Computed values

Cd2GeSiAs4 [I-4] was studied in PET-OMAD-S (machine-learned potential), where its bulk elastic modulus equals 61 GPa.
Within GGA-PBEsol, AgCd₃Ba₂Ge₄ [No. 21] is found to have a bulk elastic modulus of 57 GPa.
Within GGA-PBEsol, ZnAg₂SiS₂Te₂ [No. 42] is found to have a bulk elastic modulus of 58 GPa.
Within HSE, Si5GeP8 [R-3m] is found to have a bulk elastic modulus of 112 GPa.
Within GGA-PBEsol, BaScZn [P4/mmm] is found to have a bulk elastic modulus of 31 GPa.
Within PET-OMat-S (machine-learned potential), BaSb₂Bi [No. 12] is found to have a bulk elastic modulus of 27 GPa.
Within GGA-PBEsol, Be₂GeTiP₄ [No. 82] is found to have a bulk elastic modulus of 85 GPa.
MgY3O [Pm-3m] was studied in HSE, where its bulk elastic modulus equals 73 GPa.
Within rVV10, Bi₂Se₂IBr [No. 6] is found to have a bulk elastic modulus of 23 GPa.
Zn₃Hf [No. 221] was studied in GGA-PBEsol, where its bulk elastic modulus equals 114 GPa.
NiRh₂Hf [No. 123] was studied in HSE, where its bulk elastic modulus equals 225 GPa.
Ag₂CuSbTe₄ [No. 65] was studied in MACE-MPA-0 (machine-learned potential), where its bulk elastic modulus equals 51 GPa.
MgSbSe₂I [No. 12] was studied in GGA-PBEsol, where its bulk elastic modulus equals 34 GPa.
HgZn5S3Se3 [P3m1] was studied in Stillinger-Weber (force field), where its bulk elastic modulus equals 76 GPa.
Within GGA-PBEsol, Al₃Cu₃NbW [No. 99] is found to have a bulk elastic modulus of 157 GPa.
AlCuIr₂ [No. 225] was studied in HSEsol, where its bulk elastic modulus equals 267 GPa.
AlSc₂YN₄ [No. 47] was studied in PET-OMAD-S (machine-learned potential), where its bulk elastic modulus equals 196 GPa.
Within GGA-PBEsol, TlCu₄Ca [No. 216] is found to have a bulk elastic modulus of 96 GPa.
HgCa₄O₅ [No. 87] was studied in GGA-PBEsol, where its bulk elastic modulus equals 117 GPa.
Within GGA-PBEsol, KTiO3 [C2/m] is found to have a bulk elastic modulus of 111 GPa.
Zn₃Pt₂Y [No. 44] was studied in GGA-PBEsol, where its bulk elastic modulus equals 142 GPa.
InAgLaMg [No. 216] was studied in r²SCAN, where its bulk elastic modulus equals 57 GPa.
CdPb₄Te₅ [No. 139] was studied in MACE-MPA-0 (machine-learned potential), where its bulk elastic modulus equals 38 GPa.
InTl₂Rb₃O₆ [No. 12] was studied in MACE-MPA-0 (machine-learned potential), where its bulk elastic modulus equals 71 GPa.
Pd₆GeSi₂ [No. 189] was studied in GGA-PBEsol, where its bulk elastic modulus equals 194 GPa.
Y₂LiO₃H [No. 71] was studied in MACE-MPA-0 (machine-learned potential), where its bulk elastic modulus equals 136 GPa.
Rb₂I₂BrCl [No. 8] ((1+1) SL) was studied in MACE-MPA-0 (machine-learned potential), where its bulk elastic modulus equals 7 GPa.
Zn2Hg2SSeTe2 [Fmm2] was studied in Stillinger-Weber (force field), where its bulk elastic modulus equals 62 GPa.
Within optB88-vdW, FeY₃Sb [No. 221] is found to have a bulk elastic modulus of 60 GPa.
Zr2TaB6 [P6/mmm] was studied in SevenNet-0 (machine-learned potential), where its bulk elastic modulus equals 268 GPa.
Al₃PtNbTi [No. 38] was studied in GGA-PBEsol, where its bulk elastic modulus equals 155 GPa.
BiSb3P4Te4 [P1] was studied in MACE-MPA-0+D3(BJ) (machine-learned potential), where its bulk elastic modulus equals 22 GPa.